Computed values

At the MS-B86bl level, cubic KCdF3 (Pm-3m) (remark: doubtful) shows a mh* (harmonic average over directions) of 1.076 m_0.
According to PET-OMat-S (machine-learned potential), cubic Ti3Al (trititanium aluminide) (Pm-3n) has an E_f of -0.23 eV atom⁻¹. In the lab, Ti3Al (P63/mmc) shows a formation enthalpy of -101.2 kJ/mol (from fcc Al and alpha-Ti).